compound; symmetry; case; method; result
Y4Au4SiGe3; Cm; +2.4% biaxial strain in the (010) plane; HSE; "density of states within about 0.4 eV of the Fermi energy 0.334 states/eV per atom; elastic strain energy 11.24 meV/atom; mean in-plane stress σ_∥ (positive = tensile) 3.436 GPa"
Cu2Ga2HfZr; P-3m1, trigonal; -; HSE; density of states within about 0.4 eV of the Fermi energy 0.470 states/eV per atom
Y2TaNbSi2; P-4m2; -; PBEsol+DMFT; "long-time d-shell moment in the paramagnet (maximum over sites) 0.049 μ_B; largest instantaneous d-shell moment m_inst 1.711 μ_B; quasiparticle mass renormalisation 1.015"
CoSiTa; Pnma, orthorhombic; -; r²SCAN; atomic volume 13.1 Å³ per atom
YHfNO2; I212121; at 5 GPa; r²SCAN; electron effective mass 0.57 m0
Rb6H4ClF; C2/m; on the lattice of K6H4ClF; r2SCAN+D3(BJ); electron effective mass 0.61 m0
Hf3NbO8; Cmmm, orthorhombic; -; WC; atomic volume 10.6 Å³ per atom
C4Ge2Si3Sn3; Cm, monoclinic; (001) plane strained biaxially by +1.6%, remaining dimensions unchanged; DFT-LDA; calculated VBM–CBM gap 0.00 eV